First-principles data

amorphous As31Ge13Se56 by r²SCAN+rVV10 (remark: a learned potential made the glass) => harmonic heat capacity at 100 K 0.220 J g⁻¹ K⁻¹, harmonic heat capacity at 150 K 0.265 J g⁻¹ K⁻¹, harmonic heat capacity at 200 K 0.288 J g⁻¹ K⁻¹, harmonic heat capacity at 250 K 0.300 J g⁻¹ K⁻¹, harmonic heat capacity at 300 K 0.307 J g⁻¹ K⁻¹, harmonic heat capacity at 400 K 0.314 J g⁻¹ K⁻¹
amorphous Si54H34N12 at 2.168 g/cm³ by r²SCAN+rVV10 (remark: a learned potential made the glass) => harmonic heat capacity at 100 K 0.295 J g⁻¹ K⁻¹, harmonic heat capacity at 150 K 0.469 J g⁻¹ K⁻¹, harmonic heat capacity at 200 K 0.621 J g⁻¹ K⁻¹, harmonic heat capacity at 250 K 0.745 J g⁻¹ K⁻¹, harmonic heat capacity at 300 K 0.845 J g⁻¹ K⁻¹, harmonic heat capacity at 400 K 0.989 J g⁻¹ K⁻¹
amorphous Co–Y–Fe–B (45 at.% Co, 18 at.% Y, 10 at.% Fe and 27 at.% B) by r2SCAN (remark: a learned potential made the glass) => harmonic heat capacity at 500 K 0.458 J g⁻¹ K⁻¹, harmonic heat capacity at 600 K 0.467 J g⁻¹ K⁻¹
amorphous Ge–Sb–Te (13 at.% Ge, 8 at.% Sb and 79 at.% Te) by r²SCAN+rVV10 (remark: a learned potential made the glass) => harmonic heat capacity at 500 K 0.206 J g⁻¹ K⁻¹, harmonic heat capacity at 600 K 0.207 J g⁻¹ K⁻¹
amorphous ITO (Sn:In = 65:35) by r²SCAN+rVV10 (remark: a learned potential made the glass) => harmonic heat capacity at 500 K 0.431 J g⁻¹ K⁻¹, harmonic heat capacity at 600 K 0.445 J g⁻¹ K⁻¹
amorphous P–Te–Se (14 at.% P, 39 at.% Te and 47 at.% Se) by r²SCAN+rVV10 (remark: a learned potential made the glass) => harmonic heat capacity at 100 K 0.201 J g⁻¹ K⁻¹, harmonic heat capacity at 150 K 0.230 J g⁻¹ K⁻¹, harmonic heat capacity at 200 K 0.246 J g⁻¹ K⁻¹, harmonic heat capacity at 250 K 0.254 J g⁻¹ K⁻¹, harmonic heat capacity at 300 K 0.260 J g⁻¹ K⁻¹, harmonic heat capacity at 400 K 0.265 J g⁻¹ K⁻¹
amorphous SiAlCaON (24.7 at.% Si, 10.4 at.% Al, 3.5 at.% Ca, 47.3 at.% O and 14.1 at.% N) by r²SCAN+rVV10 (remark: a learned potential made the glass) => harmonic heat capacity at 500 K 0.963 J g⁻¹ K⁻¹, harmonic heat capacity at 600 K 1.02 J g⁻¹ K⁻¹
amorphous Ga29In29Si29Zn13 oxide by r²SCAN+rVV10 (remark: a learned potential made the glass) => harmonic heat capacity at 100 K 0.203 J g⁻¹ K⁻¹, harmonic heat capacity at 150 K 0.299 J g⁻¹ K⁻¹, harmonic heat capacity at 200 K 0.374 J g⁻¹ K⁻¹, harmonic heat capacity at 250 K 0.433 J g⁻¹ K⁻¹, harmonic heat capacity at 300 K 0.479 J g⁻¹ K⁻¹, harmonic heat capacity at 400 K 0.542 J g⁻¹ K⁻¹